{"formula": "o-hafnium dioxide", "sg": "Pca2_1, orthorhombic", "case": "Sr incorporated on the Hf sublattice paired with Y incorporated on the Hf sublattice (Sr_Hf–Y_Hf), charge 0, spin 1/2, about C1 symmetry, nucleus: O with 2 Hf at 2.06 Å, 1 Y at 2.25 Å and 1 Sr at 2.86 Å, 2.61 Å from the atom with the most spin", "xc": "DFT-HSE06", "remark": "a lower, rearranged state exists; the electron may be partly the host's own", "isotropic hyperfine parameter a for ¹⁷O [MHz]": -12.1, "A_dip(¹⁷O) (A∥ = A_iso + 2A_dip) [MHz]": -9.89, "¹⁷O quadrupolar coupling constant CQ [MHz]": 0.96, "quadrupole asymmetry parameter": 0.73, "site spin magnetisation (Voronoi-cell integration) [electrons]": 0.056, "l = 0 projected spin population in the atom's PAW sphere [electrons]": 0.002}